According to r2SCAN molecular dynamics, the recoil ejection of AlF from the surface of fluorinated α-Al2O3(0001), with 15.3 bridging F per nm² (kick along the outward normal to the group AlF as a whole with ligands that it shared with its neighbours, which has 3 Al-O, 2 Al-F and 1 F-Al bonds to the surface and whose Al lies 0.84 Å below the highest atom, 1.37 nm² cell at 0 K, one trajectory after a recoil of 7.416 eV) (remark: may be off, as the trajectory didn't conserve energy well) has a magnetic moment within the AlF's atomic spheres (at 9.66 fs) of 0.00 μB, a magnetic moment within the AlF's atomic spheres (at 23.48 fs) of 0.00 μB, a magnetic moment within the AlF's atomic spheres (at 39.44 fs) of 0.00 μB, a magnetic moment within the AlF's atomic spheres (at 59.3 fs) of 0.00 μB, a magnetic moment within the AlF's atomic spheres (at 77.01 fs) of 0.00 μB and a magnetic moment within the AlF's atomic spheres (at 106.74 fs) of 0.00 μB.